Task: estimate the rev-vdW-DF2 result for the formation of RhF₅* and F* from RhF₆* on the Al/Rh-terminated RhAl(110) slab with C₂H₅ preadsorbed at a surface density of 4.0 nm⁻² (surface cell area 1.01 nm²) (remark: the layer rearranges into a higher form than its reference, and a lower one may exist).
Answer: Rh–F distance in the transition state, breaking bond 2.75 Å, transition-state imaginary-mode wavenumber with immobile slab atoms, sign dropped 47 cm⁻¹, net QTAIM charge on the adsorbate in the transition state -2.57 e and zero-point energy correction to the forward activation energy -0.02 eV